DFT results

[r2SCAN+rVV10] cristobalite-like germanium(IV) selenide in I-42d, tetragonal, Ge-site Nb: distance from the Nb atom to its nearest neighbour, Se (charge +1) = 2.43 Å, displacement of the Nb atom from the lattice site (charge +1) = 0.03 Å, distance from the Nb atom to its nearest neighbour, Se (charge 0) = 2.45 Å, displacement of the Nb atom from the lattice site (charge 0) = 0.01 Å, distance from the Nb atom to its nearest neighbour, Se (charge -2) = 2.48 Å, displacement of the Nb atom from the lattice site (charge -2) = 0.32 Å
[HSE06 hybrid DFT] MgZnSe2 in P-4m2, Nb on Mg's site, an ordered alloy: distance from the Nb atom to its nearest neighbour, Se (charge +3) = 2.41 Å, displacement of the Nb atom from the lattice site (charge +3) = 0.01 Å, distance from the Nb atom to its nearest neighbour, Se (charge +2) = 2.46 Å, displacement of the Nb atom from the lattice site (charge +2) = 0.01 Å